With PBE0-D3(BJ)//ωB97X-D3(BJ), we obtain for gaseous HI (name: hydrogen iodide) a VIE of 10.25 eV.
With PBE0-D3(BJ)//ωB97X-D3(BJ), we obtain for gaseous In(OiPr)3 (name: triisopropoxoindium) (remark: not checked against measurements) a VIE of 8.97 eV, an adiabatic ionization energy of 8.35 eV, an adiabatic electron affinity (EA_a) of 1.40 eV and a vertical detachment energy of the anion of 2.37 eV.
Calculations on gaseous Ti(NH2)2(NMe2) (name: diamido(dimethylamido)titanium) with B2GP-PLYP-D3(BJ)//ωB97X-D3(BJ) (remark: not checked against measurements) yield a VIE of 5.93 eV and an adiabatic ionization energy of 5.86 eV.
Calculations on gaseous TaCl(NMe2) (name: chloro(dimethylamido)tantalum) with PBE0-D3(BJ)//ωB97X-D3(BJ) (remark: not checked against measurements; a ground state's spin is unsure) yield a VIE of 6.66 eV, an adiabatic ionization energy of 6.49 eV, an electron affinity at the fixed neutral geometry of 0.57 eV, an adiabatic electron affinity (EA_a) of 0.63 eV and a vertical detachment energy of the anion of 0.90 eV.
With CCSD(T)//ωB97X-D3(BJ), we obtain for gaseous BMe2(OiPr) (name: isopropoxydimethylborane) (remark: not checked against measurements) a VIE of 10.34 eV and an adiabatic ionization energy of 9.49 eV.
Calculations on gaseous Te(OMe) (name: methoxotellurium) with ωB97M-V//ωB97X-D3(BJ) (remark: not checked against measurements) yield a VIE of 8.47 eV, an adiabatic ionization energy of 8.35 eV, an electron affinity at the fixed neutral geometry of 1.69 eV, an adiabatic electron affinity (EA_a) of 1.86 eV and a vertical detachment energy of the anion of 1.93 eV.
Calculations on gaseous MnH(CO)4 (name: tetracarbonylhydridomanganese) with r2SCAN-D4//ωB97X-D3(BJ) (remark: not checked against measurements) yield a VIE of 8.98 eV, an electron affinity at the fixed neutral geometry of 2.13 eV, an adiabatic electron affinity (EA_a) of 2.56 eV and a vertical detachment energy of the anion of 2.74 eV.
Calculations on gaseous Si3Cl8 (name: octachlorotrisilane) with ωB97M-V//ωB97X-D3(BJ) yield a VIE of 9.93 eV, an adiabatic ionization energy of 9.37 eV and an adiabatic electron affinity (EA_a) of 1.58 eV.
With CCSD(T)//ωB97X-D3(BJ), we obtain for gaseous Si2H4 (name: disilene) a VIE of 8.14 eV, an adiabatic ionization energy of 8.00 eV and an adiabatic electron affinity (EA_a) of 1.16 eV.
Calculations on gaseous AlCpCl (name: chloro(cyclopentadienyl)aluminium) with PBE0-D3(BJ)//ωB97X-D3(BJ) (remark: not checked against measurements) yield a VIE of 7.18 eV, an adiabatic ionization energy of 5.93 eV, an electron affinity at the fixed neutral geometry of 0.78 eV, an adiabatic electron affinity (rearranged anion) of 1.69 eV and a vertical detachment energy of the isomerized anion of 2.88 eV.
With B2GP-PLYP-D3(BJ)//ωB97X-D3(BJ), we obtain for gaseous GeCl3(OSiMe3) (name: trichloro(trimethylsiloxy)germane) (remark: not checked against measurements) a VIE of 10.49 eV, an adiabatic ionization energy of 9.43 eV, an electron affinity at the fixed neutral geometry of 0.14 eV, an adiabatic electron affinity (EA_a) of 1.58 eV and a vertical detachment energy of the anion of 3.38 eV.
Calculations on gaseous CH3CF2CH3 (name: 2,2-difluoropropane) with CCSD(T)//ωB97X-D3(BJ) yield a VIE of 12.31 eV and an adiabatic ionization energy of 11.26 eV.